compound & space group & theory & result \\
\hline
CaMoO3 & I4/mcm & hybrid DFT (HSE06) & theoretical E$_{g}$ 0.00 eV \\
Al1 Ir1 Mn1 Ni1 & Pmmm & DFT (LDA) & formation energy from the elements -0.36 eV per atom \\
Na2PuCl6 & C2/m & hybrid DFT (HSE06) & theoretical E$_{g}$ 2.77 eV \\
Hf1 Po1 & P6$_{3}$/mmc & DFT (r2SCAN) & average DOS within approximately ±0.2 eV of the Fermi level 0.293 states/eV per atom; ⟨v$_{F}$⟩ 2.362 10⁵ m/s; Voigt–Reuss–Hill shear modulus 57.47 GPa; aggregate Young's modulus Y (VRH) 141.1 GPa; C$_{11}$ 145.4 GPa; C$_{12}$ 43.34 GPa \\